Simulation summary

We ran PBEsol on a neutral indium-site vacancy (site 1 of 5) in As3GaIn5Sb3 in P3m1, #156 (relative to the pure elements, supercell of 36 atoms) (remark: doubtful) and found that its defect formation energy is 1.44 eV. When a neutral manganese-site vacancy in Au5MnZn2 in Pbam, #55 (relative to the pure elements, supercell of 32 atoms) is calculated with r²SCAN+rVV10 (remark: doubtful: it includes the strain energy of another functional's geometry), the defect formation energy is 1.04 eV. We ran PBEsol on a neutral zinc-site vacancy (site 1 of 5) in Mg3S5Se3Zn5 in P3m1, #156 (relative to the pure elements, supercell of 64 atoms) (remark: doubtful) and found that its defect formation energy is 3.17 eV. We ran HSE06 on a neutral indium-site vacancy (site 1 of 3) in AlAs6In5 in P-1, #2 (relative to the pure elements, supercell of 36 atoms) (remark: doubtful: it includes the strain energy of another functional's geometry) and found that its defect formation energy is 0.47 eV.